{"compound": "an isolated pair of neutral Xe and La atoms", "system": "lowest electronic state found, positive if the La end is positive", "method": "scalar-relativistic r2SCAN", "dipole moment (2.4 Å apart) [D]": -0.97, "dipole moment (2.6 Å apart) [D]": -1.43, "dipole moment (2.8 Å apart) [D]": -1.77, "dipole moment (3 Å apart) [D]": -1.71, "dipole moment (3.25 Å apart) [D]": -1.73, "dipole moment (3.5 Å apart) [D]": -1.58}
{"compound": "gaseous GaMe2(CH2SiMe3)", "system": "name: dimethyl(trimethylsilylmethyl)gallium", "method": "ωB97M-V without VV10//ωB97X-D3(BJ)", "dipole moment [D]": 0.30}
{"compound": "gaseous V(OiPr)3", "system": "name: triisopropoxovanadium", "method": "ωB97M-V without VV10//ωB97X-D3(BJ)", "dipole moment [D]": 2.16}
{"compound": "isolated Mg⁰–Ta⁰ atom pair", "system": "most stable electronic state found, plus sign indicates excess positive charge on the Ta side", "method": "scalar-relativistic r2SCAN", "dipole moment (0.6 Å apart) [D]": 2.66, "dipole moment (0.7 Å apart) [D]": 1.99, "dipole moment (0.8 Å apart) [D]": 2.16, "dipole moment (0.9 Å apart) [D]": 2.03, "dipole moment (1 Å apart) [D]": 1.00, "dipole moment (1.1 Å apart) [D]": 1.68}
{"compound": "isolated He⁰–Ni⁰ atom pair", "system": "most stable electronic state found, plus sign indicates excess positive charge on the Ni side", "method": "scalar-relativistic r2SCAN", "dipole moment (1.2 Å apart) [D]": 0.38, "dipole moment (1.3 Å apart) [D]": -0.45, "dipole moment (1.4 Å apart) [D]": -0.94, "dipole moment (1.5 Å apart) [D]": -2.04, "dipole moment (1.6 Å apart) [D]": -1.91, "dipole moment (1.8 Å apart) [D]": -1.61}
{"compound": "isolated Ga⁰–Bi⁰ atom pair", "system": "most stable electronic state found, plus sign indicates excess positive charge on the Bi side", "method": "scalar-relativistic r2SCAN", "dipole moment (1.4 Å apart) [D]": -0.12, "dipole moment (1.5 Å apart) [D]": -0.32, "dipole moment (1.6 Å apart) [D]": -0.51, "dipole moment (1.8 Å apart) [D]": -0.87, "dipole moment (2 Å apart) [D]": -1.16, "dipole moment (2.2 Å apart) [D]": -0.32}
{"compound": "isolated Ar⁰–Zn⁰ atom pair", "system": "most stable electronic state found, plus sign indicates excess positive charge on the Zn side", "method": "scalar-relativistic r2SCAN", "dipole moment (1.8 Å apart) [D]": -4.18, "dipole moment (2 Å apart) [D]": -3.51, "dipole moment (2.2 Å apart) [D]": -2.77, "dipole moment (2.4 Å apart) [D]": -2.09, "dipole moment (2.6 Å apart) [D]": -1.51, "dipole moment (2.8 Å apart) [D]": -1.06}
{"compound": "gaseous SiH2FI", "method": "ωB97X-D3(BJ)", "dipole moment [D]": 1.24}
{"compound": "gaseous Al(Me-amd)I2", "system": "Me-amd: N,N'-dimethylacetamidinate", "method": "PBE0-D3(BJ)", "dipole moment [D]": 6.63, "HOMO energy [eV]": -6.81, "computed HOMO-LUMO gap [eV]": 6.16, "zero-point energy [kJ/mol]": 352.5, "standard entropy at 298 K [J/(mol K)]": 500}
{"compound": "an isolated pair of neutral Ir and Pb atoms", "system": "lowest electronic state found, positive if the Pb end is positive", "method": "scalar-relativistic r2SCAN", "dipole moment (0.45 Å apart) [D]": -0.48, "dipole moment (0.5 Å apart) [D]": 1.36, "dipole moment (0.6 Å apart) [D]": 2.40, "dipole moment (0.7 Å apart) [D]": 2.56, "dipole moment (0.8 Å apart) [D]": 2.36, "dipole moment (0.9 Å apart) [D]": 1.93}
{"compound": "gaseous PbF4", "method": "PBE0-D3(BJ)", "dipole moment [D]": 0.02, "HOMO energy [eV]": -12.15, "computed HOMO-LUMO gap [eV]": 6.68, "zero-point energy [kJ/mol]": 18.0, "standard entropy at 298 K [J/(mol K)]": 342, "harmonic wavenumber of the strongest infrared band [cm-1]": 601}
{"compound": "isolated Be⁰–Br⁰ atom pair", "system": "most stable electronic state found, plus sign indicates excess positive charge on the Br side", "method": "scalar-relativistic r2SCAN", "dipole moment (0.35 Å apart) [D]": 0.01, "dipole moment (0.4 Å apart) [D]": -1.21, "dipole moment (0.45 Å apart) [D]": -1.23, "dipole moment (0.5 Å apart) [D]": -0.84, "dipole moment (0.6 Å apart) [D]": 0.13, "dipole moment (0.7 Å apart) [D]": 1.30}
{"compound": "isolated He⁰–Os⁰ atom pair", "system": "most stable electronic state found, plus sign indicates excess positive charge on the Os side", "method": "scalar-relativistic r2SCAN", "dipole moment (2.4 Å apart) [D]": -0.75, "dipole moment (2.6 Å apart) [D]": -0.53, "dipole moment (2.8 Å apart) [D]": -0.37, "dipole moment (3 Å apart) [D]": -0.25}
{"compound": "gaseous Si(NMe2)(OMe)3", "method": "PBE0-D3(BJ)", "dipole moment [D]": 0.84, "HOMO energy [eV]": -6.38, "computed HOMO-LUMO gap [eV]": 6.19, "zero-point energy [kJ/mol]": 556.5, "standard entropy at 298 K [J/(mol K)]": 512, "harmonic wavenumber of the strongest infrared band [cm-1]": 1217}
{"compound": "isolated Cl⁰–Ru⁰ atom pair", "system": "most stable electronic state found, plus sign indicates excess positive charge on the Ru side", "method": "scalar-relativistic r2SCAN", "dipole moment (2 Å apart) [D]": 3.10}
{"compound": "gaseous CH3", "method": "PBE0-D3(BJ)", "dipole moment [D]": 0.00, "HOMO energy [eV]": -6.82, "computed HOMO-LUMO gap [eV]": 5.20, "zero-point energy [kJ/mol]": 78.2, "standard entropy at 298 K [J/(mol K)]": 195}
{"compound": "gaseous SiClBr3", "system": "name: tribromochlorosilane", "method": "ωB97M-V without VV10//ωB97X-D3(BJ)", "dipole moment [D]": 0.13, "mean static electronic polarizability [Å³]": 14.9}
{"compound": "gaseous SiF3(NH2)", "system": "name: aminotrifluorosilane", "method": "ωB97M-V without VV10//ωB97X-D3(BJ)", "dipole moment [D]": 2.81}
{"compound": "gaseous AlH(C2H5)(CH3)", "method": "ωB97X-D3(BJ)", "dipole moment [D]": 0.68}
{"compound": "gaseous Zr(NMe2)4(NCMe)", "system": "NCMe: acetonitrile", "method": "PBE0-D3(BJ)", "dipole moment [D]": 6.90, "HOMO energy [eV]": -4.96, "computed HOMO-LUMO gap [eV]": 4.26, "zero-point energy [kJ/mol]": 972.7, "standard entropy at 298 K [J/(mol K)]": 731, "harmonic wavenumber of the strongest infrared band [cm-1]": 2945}
{"compound": "gaseous InMe2(hmds)", "system": "hmds: bis(trimethylsilyl)amido", "method": "PBE0-D3(BJ)", "dipole moment [D]": 1.43, "HOMO energy [eV]": -6.38, "computed HOMO-LUMO gap [eV]": 5.68, "zero-point energy [kJ/mol]": 784.7, "standard entropy at 298 K [J/(mol K)]": 654, "harmonic wavenumber of the strongest infrared band [cm-1]": 1020}
{"compound": "gaseous GeF2Br2", "system": "name: dibromodifluorogermane", "method": "ωB97M-V without VV10//ωB97X-D3(BJ)", "dipole moment [D]": 1.72}
{"compound": "isolated Ne⁰–Tc⁰ atom pair", "system": "most stable electronic state found, plus sign indicates excess positive charge on the Tc side", "method": "scalar-relativistic r2SCAN", "dipole moment (0.2 Å apart) [D]": 1.32, "dipole moment (0.25 Å apart) [D]": 0.07, "dipole moment (0.3 Å apart) [D]": -0.42, "dipole moment (0.35 Å apart) [D]": -0.14, "dipole moment (0.4 Å apart) [D]": 0.07, "dipole moment (0.45 Å apart) [D]": -0.23}
{"compound": "gaseous Ru(SiH3)2(chd)(CO)2", "system": "chd: 1,3-cyclohexadiene", "method": "ωB97X-D3(BJ)", "dipole moment [D]": 3.54}
{"compound": "gaseous Hf(OSiH2OSiH2OH)(CH3O)3", "method": "ωB97X-D3(BJ)", "dipole moment [D]": 1.81}
{"compound": "gaseous PdCl2", "system": "name: palladium dichloride", "method": "ωB97M-V without VV10//ωB97X-D3(BJ)", "dipole moment [D]": 0.00}
{"compound": "gaseous TeMe(SH)", "method": "PBE0-D3(BJ)", "dipole moment [D]": 1.69, "HOMO energy [eV]": -6.25, "computed HOMO-LUMO gap [eV]": 4.76, "zero-point energy [kJ/mol]": 120.8, "standard entropy at 298 K [J/(mol K)]": 328, "harmonic wavenumber of the strongest infrared band [cm-1]": 296}
{"compound": "isolated Sc⁰–Kr⁰ atom pair", "system": "most stable electronic state found, plus sign indicates excess positive charge on the Kr side", "method": "scalar-relativistic r2SCAN", "dipole moment (0.6 Å apart) [D]": 1.41, "dipole moment (0.7 Å apart) [D]": 1.96, "dipole moment (0.8 Å apart) [D]": 0.26, "dipole moment (0.9 Å apart) [D]": 1.18, "dipole moment (1 Å apart) [D]": 0.61, "dipole moment (1.1 Å apart) [D]": 0.87}
{"compound": "gaseous OsO4", "system": "name: osmium tetroxide", "method": "ωB97M-V without VV10//ωB97X-D3(BJ)", "dipole moment [D]": 0.00, "mean static electronic polarizability [Å³]": 7.20}
{"compound": "isolated Ne⁰–V⁰ atom pair", "system": "most stable electronic state found, plus sign indicates excess positive charge on the V side", "method": "scalar-relativistic r2SCAN", "dipole moment (0.125 Å apart) [D]": -0.61, "dipole moment (0.15 Å apart) [D]": -0.17, "dipole moment (0.2 Å apart) [D]": -3.18, "dipole moment (0.25 Å apart) [D]": 3.17, "dipole moment (0.3 Å apart) [D]": 3.49, "dipole moment (0.35 Å apart) [D]": 3.51}
{"compound": "an isolated pair of neutral Ar and Rb atoms", "system": "lowest electronic state found, positive if the Rb end is positive", "method": "scalar-relativistic r2SCAN", "dipole moment (1.1 Å apart) [D]": 0.47, "dipole moment (1.2 Å apart) [D]": 0.58, "dipole moment (1.3 Å apart) [D]": -0.35, "dipole moment (1.4 Å apart) [D]": -0.44, "dipole moment (1.5 Å apart) [D]": -0.31, "dipole moment (1.6 Å apart) [D]": -0.02}
{"compound": "isolated K⁰–Cd⁰ atom pair", "system": "most stable electronic state found, plus sign indicates excess positive charge on the Cd side", "method": "scalar-relativistic r2SCAN", "dipole moment (2 Å apart) [D]": -6.84, "dipole moment (2.2 Å apart) [D]": -6.85, "dipole moment (2.4 Å apart) [D]": 0.61, "dipole moment (2.6 Å apart) [D]": 0.13, "dipole moment (2.8 Å apart) [D]": -0.35, "dipole moment (3 Å apart) [D]": -0.79}